[RPBE ΔSCF on r2SCAN+rVV10 geometries] pristine TiN(100), surface N atom (bonded to 5 Ti, and to Si of the adsorbate; 0.2 Å above the adsorbate-free surface's top heavy atom) beside the adsorbed product of the step SiH2(NHtBu)2 → SiH2(NHtBu)* + NHtBu*, θ = 0.86 nm⁻² (remark: its lab check passed, but had no case like this; the program warned about the relaxation's electronic state; the product may have lower forms): core-level N 1s binding energy (from the Fermi level, calibrated to one measured line) = 397.73 eV, core-level N 1s binding-energy shift (relative to the substrate's own line) = 0.51 eV
[PBEsol ΔSCF on r2SCAN+rVV10 geometries] pristine GaN(10-10), surface N atom (bonded to 3 Ga, and to Ge of the adsorbate; level with the adsorbate-free surface's top heavy atom) beside reacted GeH4 (split into GeH3 (on N) and H (on Ga)), θ = 1.01 nm⁻² (remark: its lab check passed, but had no case like this; other products may be lower): core-level N 1s binding energy (from the vacuum level of the adsorbate-free surface, calibrated to one measured line) = 402.61 eV, core-level N 1s binding-energy shift (relative to the substrate's own line) = 0.53 eV
[r2SCAN ΔSCF on r2SCAN+rVV10 geometries] α-cristobalite SiO₂(101) surface with 4.9 F atoms per nm², N atom (bonded to 2 C and Hf; one of 3 alike) of intact adsorbed Hf(NEtMe)4, θ = 0.61 nm⁻² (remark: its lab check passed, but had no case like this): core-level N 1s binding energy (from the vacuum level of the adsorbate-free surface, calibrated to one measured line) = 403.35 eV
[r2SCAN ΔSCF on r2SCAN+rVV10 geometries] bare GaAs(110), N atom (bonded to 2 C and Zr, and to Ga of the surface; one of 2 alike) of intact adsorbed Zr(NMe2)4, coverage 0.74 per nm² (remark: its lab check passed, but had no case like this): core-level N 1s binding energy (from the vacuum level of the adsorbate-free surface, calibrated to one measured line) = 403.67 eV
[PBEsol ΔSCF on r2SCAN+rVV10 geometries] anatase TiO₂(001) hydroxylated to 4.7 terminal OH groups/nm², N atom (in C5H9N2, which has no bond to the surface; bonded to 3 C; one of 2 alike) of reacted 1,3-dimethylimidazol-2-ylidene (turned into C5H9N2 (with H from the slab, with no bond to the surface)), θ = 0.78 nm⁻² (remark: the real surface's full reconstruction is left out; other products may be lower): core-level N 1s binding energy (from the vacuum level of the adsorbate-free surface, calibrated to one measured line) = 407.87 eV
[RPBE ΔSCF on r2SCAN+rVV10 geometries] bare Cu(110), N atom (in H3N2; bonded to 2 H and N, and to Cu of the surface) of the adsorbed product of the step N2H4 → NHNH2* + H* (N2H4 dissociates at a bond to H), coverage 0.93 per nm² (remark: the product may have lower forms): core-level N 1s binding energy (from the Fermi level, calibrated to one measured line) = 400.29 eV
[HSE06 ΔSCF on r2SCAN+rVV10 geometries] am-HfO₂ with a surface OH concentration of 6.7 per nm², N atom (bonded to 2 C and Si, and to Hf of the surface) of intact adsorbed SiH2(NMe2)2, θ = 0.84 nm⁻² (remark: its lab check passed, but had no case like this; one small patch, and a learned potential made the glass): core-level N 1s binding energy (from the vacuum level of the adsorbate-free surface, calibrated to one measured line) = 403.61 eV
[r2SCAN ΔSCF on r2SCAN+rVV10 geometries] H-terminated Ge(111) (one H per top-layer Ge atom), N atom (in C6H18HfN3; bonded to 2 C and Hf; one of 3 alike) of the adsorbed product of the step Ge-H* + Hf(NMe2)4 → Ge-Hf(NMe2)3* + HNMe2, θ = 0.80 nm⁻² (remark: its lab check passed, but had no case like this; the product may have lower forms): core-level N 1s binding energy (from the vacuum level of the adsorbate-free surface, calibrated to one measured line) = 403.04 eV
[RPBE ΔSCF on r2SCAN+rVV10 geometries] Ni(111) (clean surface), N atom (in H3N2; bonded to 2 H and N, and to Ni of the surface) of the adsorbed product of the step N2H4 → NHNH2* + H* (N2H4 dissociates at a bond to H), θ = 1.20 nm⁻² (remark: the product may have lower forms): core-level N 1s binding energy (from the Fermi level, calibrated to one measured line) = 400.32 eV
[r2SCAN ΔSCF on r2SCAN+rVV10 geometries] amorphous Al2O3 with 7.2 OH per nm², N atom (in C8H25N4Zr; bonded to H, 2 C and Zr) of reacted Zr(NMe2)4 (turned into C8H25N4Zr (with H from the slab, on O)), coverage 0.45 per nm² (remark: its lab check passed, but had no case like this; one small patch, and a learned potential made the glass; the surface is metastable, as it has a lower form; other products may be lower): core-level N 1s binding energy (from the vacuum level of the adsorbate-free surface, calibrated to one measured line) = 404.43 eV
[r2SCAN ΔSCF on r2SCAN+rVV10 geometries] hydroxylated rutile SnO2(110), with 4.7 terminal OH and 4.7 bridging OH per nm², N atom (in H3N2; bonded to H and N, and to Sn of the surface; accepting 2 H bonds from O) of the adsorbed product of the step OH* + N2H4 → NHNH2* + H2O, coverage 0.78 per nm² (remark: its lab check passed, but had no case like this; the product may have lower forms): core-level N 1s binding energy (from the vacuum level of the adsorbate-free surface, calibrated to one measured line) = 404.08 eV
[HSE06 ΔSCF on r2SCAN+rVV10 geometries] pristine β-Si₃N₄(0001), surface N atom (bonded to H and 2 Si; 0.3 Å below the adsorbate-free surface's top heavy atom) beside reacted HfCp(NMe2)3 (split into C11H22HfN3 (on N and Si) and H (on N)), θ = 0.67 nm⁻² (remark: its lab check passed, but had no case like this; the surface is metastable, as it has a lower form; other products may be lower): core-level N 1s binding energy (from the vacuum level of the adsorbate-free surface, calibrated to one measured line) = 404.49 eV, core-level N 1s binding-energy shift (relative to the substrate's own line) = 1.83 eV